First-principles data

According to DFT-PBE, rock-salt samarium(II) sulfide (4f electrons in the valence) has a spin moment of Sm of 5.62 μB.